First-principles data

Compound  Symmetry  System  Functional  Remark  Result
NbMo  C2/m  -  HSEsol  -  bulk modulus 241 GPa
PbSn5Te6  C2/m, No. 12  -  WC  doubtful: the gap is so narrow that the bands may be crossed or inverted  calculated direct band gap 0.051 eV
C10H24P2O4  C2/m, No. 12  uniaxially strained by +2% along [001]  r2SCAN+D3(BJ)  -  E_strained − E_unstrained 0.060 meV/atom; uniaxial stress (tension positive) -0.074 GPa
C7H11NO4  P21  -  DFT (LDA)  -  calculated band gap 4.5 eV
CaHgGe  P6_3/mmc, No. 194  -  DFT (PBEsol)  -  formation energy -0.5 eV atom⁻¹
Li5AgO4  C2/m  -  SCAN  -  median energy of optical transitions 4.495 eV
YNi3B2  P6/mmm, No. 191  -  SevenNet-0 (machine-learned potential)  -  elastic constant C44 100.5 GPa; νH 0.299; isotropic aggregate VP 6.399 km/s; polycrystalline shear wave velocity 3.427 km/s; Debye temperature ΘD from the average sound velocity 510.9 K
orthorhombic CsPbBr3  Pnma  -0.8% uniaxial strain along [010]  DFT (r2SCAN)  -  first-shell Br bond distance (max.) 3.239 Å; average transverse strain 0.298 %